Calculated properties

At the r2SCAN+SOC level, a neutral Ti-on-Ir antisite in Ti2IrRh9 (P4/mmm) (48-atom cell) shows a density of states N(E) averaged over approximately E_F ± 0.4 eV of 0.804 states/eV per atom.